DFT results

With DFT (PBEsol), we obtain for trigonal GaB2Al3N6 (P31m, No. 157) a hole mass (harmonic mean over directions) of 0.704 m_e, a highest zone-centre vibration of the computed cell of 935.6 cm⁻¹ and an energy of mixing from GaAlN2 and BAlN2 in the P3m1 structure of -46.34 meV/atom.
With DFT-LDA, we obtain for triclinic NbSeSBr2 (P-1, No. 2) a hole mass (harmonic mean over directions) of 2.150 m_e.
Calculations on tetragonal Nb2Al2SrBa3O12 (I4mm, No. 107) with rSCAN (remark: doubtful) yield a hole mass (harmonic mean over directions) of 1.496 m_e.
Calculations on rhombohedral Al2GaYO6 (R32, No. 155) with DFT (PBE) (remark: doubtful) yield a hole mass (harmonic mean over directions) of 0.814 m_e.
With r2SCAN+D3(BJ), we obtain for hexagonal In2SeS (P6_3mc, No. 186) a hole mass (harmonic mean over directions) of 0.299 m_e.
With r2SCAN meta-GGA, we obtain for monoclinic AlInYN3 (Cm, No. 8) (remark: doubtful) a hole mass (harmonic mean over directions) of 1.993 m_e.
With DFT-LDA, we obtain for rhombohedral ScNaSTe (R3m, No. 160) a hole mass (harmonic mean over directions) of 0.298 m_e, a shear modulus (Hill average) of 30.54 GPa, a Young's modulus (Hill average) of 75.49 GPa, an elastic constant C11 of 104.0 GPa and an elastic constant C12 of 26.93 GPa.
Calculations on tetragonal RbCs3Br2I2 (I4mm, No. 107) with revPBE yield a hole mass (harmonic mean over directions) of 1.647 m_e and an energy of mixing from Cs2BrI and Rb2BrI in the P4/mmm structure of 3.245 meV/atom.
Calculations on tetragonal SnHfCaBaO6 (I-4, No. 82) with DFT (PBE) (remark: doubtful) yield a hole mass (harmonic mean over directions) of 1.607 m_e.
With PBE+D3(BJ), we obtain for a sheet of monoclinic BiSb3Se3Te3 (Cm, No. 8) (2-layer-thick film) a hole mass (harmonic mean over directions) of 0.311 m_e.
With PBE+D3(BJ), we obtain for a sheet of trigonal Ga2SeS (P3m1, No. 156) (2-layer-thick film) a hole mass (harmonic mean over directions) of 2.521 m_e.
With DFT-LDA, we obtain for GeSb2Se4 (R3m) (remark: doubtful: the gap is so narrow that the bands may be inverted) a hole mass (harmonic mean over directions) of 0.183 m_e.
Calculations on rhombohedral cadmium chloride (R-3m, No. 166) with PBE+D3(BJ) (remark: doubtful) yield a hole mass (harmonic mean over directions) of 1.353 m_e.
Calculations on Sc3In2GaN6 (C2/m) with optB88-vdW (remark: doubtful) yield a hole mass (harmonic mean over directions) of 0.422 m_e.
With r2SCAN+D3(BJ)-ATM, we obtain for triclinic SbI3ClF7 (P1, No. 1) (remark: doubtful) a hole mass (harmonic mean over directions) of 3.939 m_e.
With PBE+D3(BJ), we obtain for ZnCd3Se4 (I-42m) a hole mass (harmonic mean over directions) of 0.228 m_e.